Computed values

Calculations on FeSr9O10 (R-3m, no. 166) with r2SCAN+U yield a density of 5.11 g/cm³ and an energy above competing phases of 56 meV/atom.